First-principles data

At the HISS level, interstitial B in monoclinic HfO2 [P21/c] (net spin 1 μB at charge +2 and 0 μB at charge +1, in a metastable form at charge +1) (remark: one charge is never the lowest (negative U)) shows a ΔQ (+2/+1) of 3.21 amu^½ Å and a maximum atomic displacement between charge states +2 and +1 of 0.20 Å.